First-principles data

Crystal  System  Theory  Transition level ε(1+/1-) measured from the VBM [eV]  Transition level ε(1+/1-) measured down from the CBM [eV]
chalcopyrite copper gallium diselenide  interstitial H atom (H(i))  HSE06  1.03  0.39